DFT (r2SCAN) run on monoclinic tantalum chromium carbide (Ta2Cr2C3) [C2/m] finished: maximum atomic magnetic moment μ_max = 1.32 μB, saturation magnetisation μ_0M_s = 0.00 T, absolute value of the spin polarization at EF = 0.00 %, energy of the lowest non-ferromagnetic order relative to the ferromagnetic state = -55 meV per magnetic atom
r²SCAN+U run on triclinic iron titanium oxide (Fe11Ti5O24) [P1] finished: maximum atomic magnetic moment μ_max = 3.92 μB, saturation magnetisation μ_0M_s = 0.56 T, energy of the lowest non-ferromagnetic order relative to the ferromagnetic state = -91 meV per magnetic atom
DFT (r2SCAN) run on NaFe6Ge6 [Immm] finished: maximum atomic magnetic moment μ_max = 2.44 μB, saturation magnetisation μ_0M_s = 0.00 T, absolute value of the spin polarization at EF = 0.00 %, energy of the lowest non-ferromagnetic order relative to the ferromagnetic state = -33 meV per magnetic atom
DFT (r2SCAN) run on Li5Fe5Ti2O12 [P1] finished: maximum atomic magnetic moment μ_max = 3.69 μB, saturation magnetisation μ_0M_s = 0.16 T, energy of the lowest non-ferromagnetic order relative to the ferromagnetic state = -15 meV per magnetic atom
DFT (r2SCAN) run on monoclinic potassium nickel titanium sulfide (KNiTiS3) [P2_1/m] finished: maximum atomic magnetic moment μ_max = 0.75 μB, saturation magnetisation μ_0M_s = 0.00 T, energy of the lowest non-ferromagnetic order relative to the ferromagnetic state = -25 meV per magnetic atom
r²SCAN+U run on Mn2As2O7 [C2/m] finished: maximum atomic magnetic moment μ_max = 4.24 μB, saturation magnetisation μ_0M_s = 0.00 T, energy of the lowest non-ferromagnetic order relative to the ferromagnetic state = -5 meV per magnetic atom
DFT (r2SCAN) run on rhombohedral VCo2Ni intermetallic [R-3m] finished: maximum atomic magnetic moment μ_max = 1.12 μB, saturation magnetisation μ_0M_s = 0.30 T, absolute value of the spin polarization at EF = 37 %
DFT (r2SCAN) run on orthorhombic potassium silver fluoride (KAg3F6) [Cmmm] finished: maximum atomic magnetic moment μ_max = 0.45 μB, saturation magnetisation μ_0M_s = 0.00 T, absolute value of the spin polarization at EF = 84 %
DFT (r2SCAN) run on tetragonal radium manganese antimonide (RaMn2Sb2) [I4/mmm] finished: maximum atomic magnetic moment μ_max = 4.18 μB, saturation magnetisation μ_0M_s = 0.00 T, energy of the lowest non-ferromagnetic order relative to the ferromagnetic state = -304 meV per magnetic atom
r²SCAN+U run on triclinic KMo2P4O14 [P-1] finished: maximum atomic magnetic moment μ_max = 1.77 μB, saturation magnetisation μ_0M_s = 0.00 T, energy of the lowest non-ferromagnetic order relative to the ferromagnetic state = -1 meV per magnetic atom
DFT (r2SCAN) run on FePd5 [Cmmm] finished: maximum atomic magnetic moment μ_max = 3.59 μB, saturation magnetisation μ_0M_s = 0.70 T, absolute value of the spin polarization at EF = 66 %, energy of the lowest non-ferromagnetic order relative to the ferromagnetic state = 72 meV per magnetic atom
DFT (r2SCAN) run on tetragonal Fe3GaAl2 intermetallic [P4/mmm] finished: maximum atomic magnetic moment μ_max = 2.53 μB, saturation magnetisation μ_0M_s = 0.00 T, absolute value of the spin polarization at EF = 0.00 %, energy of the lowest non-ferromagnetic order relative to the ferromagnetic state = -123 meV per magnetic atom